Formula & Symmetry & Theory & Result \\
\hline
tetragonal In5LiS8 & P-42m & the study of doping limits (r²SCAN+rVV10, against HSE06's band edges) & lowest Fermi level attainable by p-type doping, referenced to the VBM 1.62 eV; upper limit of the Fermi level under n-type doping, measured down from the CBM -0.039 eV \\
monoclinic SnZnAg2Te2Se2 & C2 & the study of doping limits (r²SCAN+rVV10, against HSE06's band edges) & lowest Fermi level attainable by p-type doping, referenced to the VBM -0.12 eV; upper limit of the Fermi level under n-type doping, measured down from the CBM 0.16 eV \\
rhombohedral GaLaSe2 & R-3m & the study of doping limits (r²SCAN+rVV10, against HSE06's band edges) & lowest Fermi level attainable by p-type doping, referenced to the VBM 0.57 eV; upper limit of the Fermi level under n-type doping, measured down from the CBM 1.14 eV \\
orthorhombic WMg2O5 & Cmcm & the study of doping limits (r²SCAN, against HSE06's band edges) & lowest Fermi level attainable by p-type doping, referenced to the VBM 2.02 eV; upper limit of the Fermi level under n-type doping, measured down from the CBM -0.34 eV \\
ZnIn2SnP4 & I-4 & the study of doping limits (r²SCAN, against HSE06's band edges) & lowest Fermi level attainable by p-type doping, referenced to the VBM 0.35 eV; upper limit of the Fermi level under n-type doping, measured down from the CBM 0.13 eV; lesser of the p-type doping limit above EV and the n-type doping limit below EC 0.13 eV \\
tetragonal SnZnMgO4 & P4_322 & the study of doping limits (r²SCAN, against HSE06's band edges) & lowest Fermi level attainable by p-type doping, referenced to the VBM 1.61 eV; upper limit of the Fermi level under n-type doping, measured down from the CBM -0.27 eV \\
BaCaTi2O6 & Amm2 & the study of doping limits (r²SCAN, against HSE06's band edges) & lowest Fermi level attainable by p-type doping, referenced to the VBM 1.32 eV \\
orthorhombic AlCdSbS & Pca2_1 & the study of doping limits (r²SCAN, against HSE06's band edges) & lowest Fermi level attainable by p-type doping, referenced to the VBM 0.55 eV; upper limit of the Fermi level under n-type doping, measured down from the CBM 0.36 eV \\
orthorhombic Zn2SrAs2 & Pnma & the study of doping limits (r²SCAN, against HSE06's band edges) & lowest Fermi level attainable by p-type doping, referenced to the VBM -0.81 eV; upper limit of the Fermi level under n-type doping, measured down from the CBM 0.33 eV \\
wolframite-type TaScO4 & - & the study of doping limits (r²SCAN, against HSE06's band edges) & lowest Fermi level attainable by p-type doping, referenced to the VBM 2.07 eV; upper limit of the Fermi level under n-type doping, measured down from the CBM 0.71 eV \\
orthorhombic MgGeN2 & - & the study of doping limits (r²SCAN+rVV10, against HSE06's band edges) & lowest Fermi level attainable by p-type doping, referenced to the VBM 1.13 eV; upper limit of the Fermi level under n-type doping, measured down from the CBM 0.63 eV; lesser of the p-type doping limit above EV and the n-type doping limit below EC 0.63 eV \\
B-type Y2O3 & - & the study of doping limits (r²SCAN, against HSE06's band edges) & lowest Fermi level attainable by p-type doping, referenced to the VBM 0.99 eV \\
orthorhombic Cu2GeTe2S & Cmc2_1 & the study of doping limits (r²SCAN, against HSE06's band edges) & lowest Fermi level attainable by p-type doping, referenced to the VBM -0.56 eV \\
tetragonal InScS3 & I4_1/amd & the study of doping limits (r²SCAN, against HSE06's band edges) & lowest Fermi level attainable by p-type doping, referenced to the VBM 1.16 eV; upper limit of the Fermi level under n-type doping, measured down from the CBM -0.02 eV \\
orthorhombic SnCa3Se4 & Pmmm & the study of doping limits (r²SCAN+rVV10, against HSE06's band edges) & lowest Fermi level attainable by p-type doping, referenced to the VBM -1.14 eV; upper limit of the Fermi level under n-type doping, measured down from the CBM 1.04 eV \\
monoclinic ZrK2Te3 & P2_1/m & the study of doping limits (r²SCAN, against HSE06's band edges) & lowest Fermi level attainable by p-type doping, referenced to the VBM -0.17 eV; upper limit of the Fermi level under n-type doping, measured down from the CBM -0.39 eV \\
orthorhombic ordered Mg0.75Zn0.25Se & Pmn2_1 & the study of doping limits (r²SCAN, against HSE06's band edges) & lowest Fermi level attainable by p-type doping, referenced to the VBM 0.16 eV; upper limit of the Fermi level under n-type doping, measured down from the CBM -0.04 eV; higher of the two doping limits, each measured into the gap from its band edge 0.16 eV \\
Sr3BiBr3 & I4132 & the study of doping limits (r²SCAN+rVV10, against HSE06's band edges) & lowest Fermi level attainable by p-type doping, referenced to the VBM 0.07 eV; upper limit of the Fermi level under n-type doping, measured down from the CBM -0.56 eV \\
Ba2ThO4 & Pbca & the study of doping limits (r²SCAN, against HSE06's band edges) & lowest Fermi level attainable by p-type doping, referenced to the VBM 0.85 eV \\
RhSiTe & Pbca & the study of doping limits (r²SCAN, against HSE06's band edges) & lowest Fermi level attainable by p-type doping, referenced to the VBM 0.12 eV \\
triclinic NbBiO4 & P-1 & the study of doping limits (r²SCAN, against HSE06's band edges) & lowest Fermi level attainable by p-type doping, referenced to the VBM 1.10 eV \\
tetragonal ordered Mg0.5Cd0.5Se & I-42d & the study of doping limits (r²SCAN+rVV10, against HSE06's band edges) & lowest Fermi level attainable by p-type doping, referenced to the VBM 0.18 eV; upper limit of the Fermi level under n-type doping, measured down from the CBM -0.44 eV \\
orthorhombic Ga3SiCN3 & Pmn2_1 & the study of doping limits (r²SCAN, against HSE06's band edges) & lowest Fermi level attainable by p-type doping, referenced to the VBM 1.91 eV; upper limit of the Fermi level under n-type doping, measured down from the CBM 0.94 eV; higher of the two doping limits, each measured into the gap from its band edge 1.91 eV \\
orthorhombic GeSeS & I2_12_12_1 & the study of doping limits (r²SCAN+rVV10, against HSE06's band edges) & lowest Fermi level attainable by p-type doping, referenced to the VBM 0.07 eV \\